Crystal; Symmetry; Theory; D(E) averaged from about 0.4 eV below to about 0.4 eV above EF [states/eV per atom]
MgTiIrZn; F-43m; r2SCAN meta-GGA; 0.610